Simulation summary

Task: estimate the r²SCAN+rVV10 result for C₁₀H₁₀Br₆N₂O₂U in P1̄.
Answer: U 5f orbital occupancy per atom 2.7, normalized first moment of the occupied U 5f projected density of states about the VBM -1.68 eV, C 2p orbital occupancy per atom 2.7, normalized first moment of the occupied C 2p projected density of states about the VBM -5.16 eV, O 2p orbital occupancy per atom 4.4 and normalized first moment of the occupied O 2p projected density of states about the VBM -2.76 eV

Task: estimate the r²SCAN+rVV10 result for C₈H₁₄ClN₃O₄ in P1̄.
Answer: C 2p orbital occupancy per atom 2.6, normalized first moment of the occupied C 2p projected density of states about the VBM -4.87 eV, H 1s orbital occupancy per atom 0.6, normalized first moment of the occupied H 1s projected density of states about the VBM -4.81 eV, O 2p orbital occupancy per atom 4.6 and normalized first moment of the occupied O 2p projected density of states about the VBM -3.28 eV